Crystal  Case  Method  Remark  Transition-state energy relative to the gas-phase reactant [eV]
reaction Ir(CH2CHCHCH2)(Cp)* → Ir(CH2CHCHCH2)* + (Cp)* on Ir(111) precovered with 5.6 CO per nm²  slab area 1.61 × 10⁻¹⁴ cm² per cell  optB88-vdW//rev-vdW-DF2  the same calculation in rev-vdW-DF2 missed its lab check on clean surfaces' barriers; any barrier to entering the layer is left out; the saddle is mainly another motion than the bond's breaking  -0.09
the reaction CH3CH2OH* → CH3CHOH* + H* on Rh(111) precovered with 3.0 PF3 per nm²  1.01 nm² cell  RPBE//rev-vdW-DF2  any barrier to entering the layer is left out  0.89
dissociation of adsorbed Al(C2H5)3 into adsorbed Al(C2H5)2 and C2H5 on Al-terminated RuAl(100) with 11.2 preadsorbed F atoms per nm²  slab area 1.07 × 10⁻¹⁴ cm² per cell  optB88-vdW//rev-vdW-DF2  the same calculation in rev-vdW-DF2 missed its lab check on clean surfaces' barriers; the layer rearranges into a higher form than its reference, and a lower one may exist; any barrier to entering the layer is left out  -1.59
reaction Ru(cymene)(tmm)* → Ru(cyclo[C(CH(CH3)2)CHCHC(CH2)CHCH])(tmm)* + H* on Ru(0001) precovered with 1.9 tmm per nm²  1.59 nm² cell, cymene: p-cymene, tmm: trimethylenemethane  optB88-vdW//rev-vdW-DF2  the same calculation in rev-vdW-DF2 missed its lab check on clean surfaces' barriers; the barrier may be too high, as the path starts above the reactants' lowest state; any barrier to entering the layer is left out  -0.17
the reaction N2H4* → 2 NH2* on Mo(110) precovered with 1.1 PhMe per nm²  1.75 nm² cell  rev-vdW-DF2  this method missed its lab check on clean surfaces' barriers; any barrier to entering the layer is left out  -1.25
the reaction AlI3* → AlI2* + I* on Al/Ni-terminated NiAl(110) precovered with 1.2 iPr-dad per nm²  1.64 nm² cell, iPr-dad: 1,4-diisopropyl-1,4-diazabutadiene  rev-vdW-DF2  this method missed its lab check on clean surfaces' barriers; an earlier saddle may be higher  -2.24